Calculated properties

According to r2SCAN on HSE06 geometries, the point defect W_C in cubic diamond (carbon) (charge 0, spin 1, about Td symmetry, nucleus: C with 3 C at 1.50 Å and 1 W at 1.87 Å, 1.87 Å from the atom with the most spin, mean of 4 alike) (remark: in a test radical the isotropic part was over 25% off the all-electron value) has an isotropic HFCC for ¹³C of -12.7 MHz and a dipolar ¹³C hyperfine coupling constant T (A∥ = a_iso + 2T) of 0.38 MHz.

According to DD-PBE0 on HSE06 geometries, the point defect S_C in 4H-silicon carbide (4H polytype, charge +1, spin 1/2, on the hexagonal site of C, about Cs symmetry, nucleus: C with 4 Si at 1.88 to 1.90 Å, 4.46 Å from the atom with the most spin, mean of 3 alike) has an isotropic HFCC for ¹³C of 23.5 MHz, a dipolar ¹³C hyperfine coupling constant T (A∥ = a_iso + 2T) of 0.89 MHz and a net spin within the atom's Voronoi cell of 0.011 electrons.